crystal	space group	system	theory	remark	result
Cr2S3	R-3	neutral Cr vacancy (site 3 of 3), 30-atom cell	DFT-LDA	-	mean outward shift of the defect site's first shell of neighbours -0.043 Å; largest shift of a host atom 0.116 Å
As2 O8 Sr3	R$\bar{3}$m	neutral O vacancy (VO) (2-fold site), supercell size: 52 atoms, reference: pure elements	GGA-PBE	-	formation energy 2.59 eV
ordered Ni$_2$Ge$_{0.5}$Si$_{0.5}$	-	slab model of the (010) surface, thickness t ≈ 10 Å (ordered-cell indices), Ti substitution at the outermost Ge sites	DFT-LDA	-	work function 3.69 eV
Bi2 In1 Sb1 Te6	-	Pb at the Bi position (PbBi) (site 1 of 2) in a sheet, substituted fraction x = 1/4	GGA-PBEsol	doubtful: the moment doesn't fit the electron count, so bands are partly filled on this k-mesh	net spin moment of the cell 0.759 μB; largest spin moment on one atom 0.051 μB